DFT results

H-free amorphous silicon oxycarbide (9% C) with one extra Zn atom, defect charge 0, energetically preferred site of each cell, arithmetic mean over cells
functional: r²SCAN
remark: this method missed its lab check; the glass is a bond-switching model
distance from Zn to its nearest atom: 2.45 Å

an extra Zn atom in organosilicate glass (SiCOH) with two methyl groups to three Si, charge +2, mean over cells' lowest sites
functional: r²SCAN
remark: this method missed its lab check; the glass is a bond-switching model
distance from Zn to its nearest atom: 1.96 Å

an extra Zn atom in hydrogenated amorphous silicon nitride (SiN:H) with 20% H, charge +1, mean over cells' lowest sites
functional: r²SCAN
remark: this method missed its lab check; the glass is a bond-switching model; the guest binds to a flaw of the glass in some cells
distance from Zn to its nearest atom: 2.10 Å

Cu (space group Fm-3m), Zn on Cu's site at the 1/2⟨110⟩ 60° dislocation, Burgers vector 1/2⟨110⟩, line along ⟨110⟩, glide plane (111), one defect per 7.6 Å of line
functional: GGA-PBEsol
distance from Zn to its nearest atom (in the bulk): 2.53 Å
Löwdin charge of Zn (in the bulk): 0.79 e

Rh (space group Fm-3m), Zn on Rh's site at the 1/2⟨110⟩ 60° dislocation, Burgers vector 1/2⟨110⟩, line along ⟨110⟩, glide plane (111), one defect per 8.0 Å of line
functional: GGA-PBEsol
distance from Zn to its nearest atom (at the core): 2.49 Å
Löwdin charge of Zn (at the core): 1.01 e
distance of its best site from the core's centre: 3.8 Å
excess Voronoi volume of its best site in the clean core: -0.9 %

Zn_i in amorphous InGaZnO4, defect charge +2, energetically preferred site of each cell, arithmetic mean over cells
functional: r²SCAN
remark: this method missed its lab check; a learned potential made the glass
distance from Zn to its nearest atom: 1.94 Å

Zn_i in amorphous MgAl2O4, defect charge +2, energetically preferred site of each cell, arithmetic mean over cells
functional: r²SCAN
remark: this method missed its lab check; a learned potential made the glass
distance from Zn to its nearest atom: 1.98 Å

an extra Zn atom in hydrogenated amorphous silicon carbide (SiC:H) with 42% H, charge +2, mean over cells' lowest sites
functional: r²SCAN
remark: this method missed its lab check; the glass is a bond-switching model; charge or spin leaves the guest in some cells
distance from Zn to its nearest atom: 1.66 Å

an extra Zn atom in amorphous Si3N4, charge 0, mean over cells' lowest sites
functional: r²SCAN
remark: this method missed its lab check; a learned potential made the glass; the guest binds to a flaw of the glass in some cells
distance from Zn to its nearest atom: 1.95 Å

elemental silicon (space group Fd-3m), Zn interstitial at the 90° Shockley partial dislocation, Burgers vector 1/6⟨112⟩, line along ⟨110⟩, glide plane (111), core structure: glide set, with the double-period reconstruction, one defect per 15.4 Å of line
functional: r²SCAN
distance from Zn to its nearest atom (in the bulk, charge +1): 2.46 Å
Löwdin charge of Zn (in the bulk, charge +1): 1.24 e
Hirshfeld moment of Zn (in the bulk, charge +1): 0.15 μB

interstitial Zn in organosilicate glass (SiCOH), CH3/Si = 1/3, defect charge +2, energetically preferred site of each cell, arithmetic mean over cells
functional: r²SCAN
remark: this method missed its lab check; the glass is a bond-switching model
distance from Zn to its nearest atom: 2.04 Å

one additional Zn atom in an amorphous SiOₓ network with x = 1.5, defect charge 0, energetically preferred site of each cell, arithmetic mean over cells
functional: r²SCAN
remark: this method missed its lab check; the glass is a bond-switching model
distance from Zn to its nearest atom: 2.96 Å